First-principles data

compound, symmetry, case, method, result
Fe6CoPdNi2, P4mm, uniaxially strained by -3% along [100], PET-OMat-S (machine-learned potential), "energy relative to the unstrained cell 4.029 meV/atom; uniaxial stress, positive in tension -3.646 GPa"
Mg2ZnO3, I4/mmm, [001]–[110] shear strain: +4.5%, GGA-PBEsol, energy relative to the unstrained cell 7.310 meV/atom; shear stress 5.486 GPa
CaZnO2, P3m1, under biaxial strain of -2% in the (0001) plane, rigid-ion Morse (force field), "energy relative to the unstrained cell 7.341 meV/atom; mean in-plane stress, positive in tension -5.388 GPa"
GaAlP2, R3m, under biaxial strain of -1.5% in the (11-20) plane, GFN1-xTB (tight binding), "energy relative to the unstrained cell 4.372 meV/atom; mean in-plane stress, positive in tension -2.188 GPa"
CaPbTi2O6, P4mm, uniaxially strained by -1.2% along [110], PET-OMAD-S (machine-learned potential), "energy relative to the unstrained cell 0.952 meV/atom; uniaxial stress, positive in tension -1.962 GPa"
lanthanum zirconate pyrochlore, -, uniaxially strained by +1.5% along [001], r²SCAN, "energy relative to the unstrained cell 2.057 meV/atom; uniaxial stress, positive in tension 3.269 GPa"
Cs2SiCl2F4, I4/mmm, under biaxial strain of +0.5% in the (110) plane, PET-MAD-S 1.6 (machine-learned potential), "energy relative to the unstrained cell 0.005 meV/atom; mean in-plane stress, positive in tension 0.037 GPa"
CdGa2SnO6, P-3m1, under biaxial strain of +1% in the (0001) plane, PBE+D3(BJ), "energy relative to the unstrained cell 1.179 meV/atom; mean in-plane stress, positive in tension 1.284 GPa"
PtPdSi, F-43m, under biaxial strain of -1.5% in the (001) plane, PET-MAD-S 1.6 (machine-learned potential), "energy relative to the unstrained cell 3.813 meV/atom; mean in-plane stress, positive in tension -2.461 GPa"
SnBiSbTe4, -, "freestanding sheet, isotropic in-plane strain of -3%", MACE-MPA-0 (machine-learned potential), "energy relative to the unstrained cell 11.46 meV/atom; mean in-plane stress, positive in tension -2.671 N/m"
Cu4Al3, C2/m, under biaxial strain of -2% in the (001) plane, PET-OMat-S (machine-learned potential), "energy relative to the unstrained cell 3.937 meV/atom; mean in-plane stress, positive in tension -2.348 GPa"
CaHfCo5Ni5, Cmm2, uniaxially strained by -2.4% along [010], PET-OMat-S (machine-learned potential), "energy relative to the unstrained cell 4.140 meV/atom; uniaxial stress, positive in tension -4.292 GPa"